First-principles data

rev-vdW-DF2 predicts that the band of the wag of CH2 bonded to two C (mixed with the twist of CH2 bonded to C and N; rock of CH2 bonded to C and N; the lower in wavenumber of 2 such; one mode per cell) at the reacting site after the step O-H* + SiMe3(NC4H8) → O-SiMe2(NC4H8)* + CH4 on hydroxylated α-cristobalite SiO2(101) (single silanols, 4.9 OH/nm²) (1.6 nm² cell) (remark: such values missed their lab check in r2SCAN+rVV10; the product may have lower forms) has a harmonic frequency of 1226 cm^-1.

r2SCAN+rVV10 gives the band of the symmetric Sn-C stretch of CH3 bonded to Sn (one mode per cell) at the reacting site before the step O-SnMe3* + H2O → O-SnMe2(OH)* + CH4 (earlier: SnMe4 binds at O-H and loses Me as CH4) on a-InGaZnO4 (6.9 OH/nm²) (1.2 nm² cell) (remark: such values missed their lab check in r2SCAN+rVV10; one small patch, and a learned potential made the glass) a harmonic frequency of 503 cm^-1 and a harmonic frequency with H replaced by D of 458 cm^-1.

GGA-PBEsol predicts that the band of the C-C stretch of CH2 bonded to C and Si (mixed with the rock of CH3 bonded to C; the higher in wavenumber of 2 such; one mode per cell) at the reacting site after the step N-H* + Si(nPr)(OMe)3 → N-Si(nPr)(OMe)2* + MeOH on β-Si3N4(0001) with 6.0 NH2 and 6.0 NH per nm² (1.5 nm² cell) (remark: such values missed their lab check in r2SCAN+rVV10; the product may have lower forms) has a harmonic frequency of 1064 cm^-1.